Calculated properties

| Formula | System | Theory | Remark | Result |
|---|---|---|---|---|
| aqueous cleavage of the Sb-O bond of Sb(OH)2-OSb(OH)2 (a cluster model of the native oxide of a III-V compound of Sb) by acid hydrolysis with H3O⁺ | 3 further explicit waters, etchant at 1 mol/L, associative path | r2SCAN-D4/SMD//B3LYP-D4 | this method missed its lab check; the change with temperature is unreliable; probably too high, as the hydronium must stay beside the bond | log10 of the Eyring rate per bond in s⁻¹ (80 °C, 1 mol/L of etchant) 9.1; log10 of the Eyring rate per bond in s⁻¹ (160 °C, 1 mol/L of etchant) 7.8 |
| aqueous cleavage of the Si-O bond of SiF2-O in the ring SiF2O(SiH2O)3 (a cluster model of SiO2) by water | 3 further explicit waters, in pure water, associative path | r2SCAN-D4/SMD//B3LYP-D4 | this method missed its lab check; the change with temperature is unreliable | log10 of the Eyring rate per bond in s⁻¹ (80 °C, in pure water) 5.7; log10 of the Eyring rate per bond in s⁻¹ (160 °C, in pure water) 5.4 |
| scission of the Si-N bond of SiF3-NHSiH3 (a Si3N4 model cluster) by H2PO4⁻ in aqueous solution | 3 further explicit waters, etchant at 1 mol/L, associative path | PBE0-D3(BJ)/SMD//B3LYP-D4 | this method missed its lab check; the change with temperature is unreliable; ωB97M-V's Si-N barriers are far below those from measured etch rates | log10 of the Eyring rate per bond in s⁻¹ (80 °C, 1 mol/L of etchant) 7.4; log10 of the Eyring rate per bond in s⁻¹ (160 °C, 1 mol/L of etchant) 7.4 |
| aqueous cleavage of the Si-O bond of SiH2(SiH3)-OH (a cluster model of silicon) by HF2⁻ | 3 further explicit waters, etchant at 1 mol/L, associative path | ωB97M-V/C-PCM//B3LYP-D4 | this method missed its lab check; the change with temperature is unreliable | log10 of the Eyring rate per bond in s⁻¹ (80 °C, 1 mol/L of etchant) 2.8 |